At the HSE level, PtBaS6 (P-1) shows an a-axis length of 5.602 Å, a cell length b of 5.971 Å, a unit-cell edge length c of 7.811 Å, a mass density of 3.600 g/cm³ and a mean nearest-neighbour distance of 2.228 Å.
At the r²SCAN level, TaNb5Si4 (P4/m) shows a mass density of 7.952 g/cm³, a mean nearest-neighbour distance of 2.535 Å, an a-axis length of 6.719 Å, a unit-cell edge length c of 3.505 Å, an average distance from Nb to its 4 nearest neighbors of 2.637 Å and an average distance from Ta to its 4 nearest neighbors of 2.650 Å.